DFT results

At the LDA level, aluminum-site tin (Sn_Al) (site 3 of 3) in In2Al5Sb7 in #119 (1 in every 10 substituted) (remark: doubtful: it includes the strain energy of another functional's geometry) shows a substitution energy E_sub of 1.00 eV.